Computed values

Within PBEsol, Ag_5/ML-MoS2 (ML = monolayer) (unreacted adsorbed state) (remark: the same calculation in r2SCAN+rVV10 missed its lab check; the flat form isn't level) is found to have an energy of the heaped or upright form less the flat-lying form of -0.04 eV.
a 4-atom Rh cluster on TiN(111), with a full layer of O in the places of the next N (unreacted with the surface) was studied in PBEsol (remark: the same calculation in r2SCAN+rVV10 missed its lab check; rests on an intact structure that is metastable against reacting with the surface; its magnetic state differs between methods; an idealized termination), where its energy of the heaped or upright form less the flat-lying form equals -0.37 eV.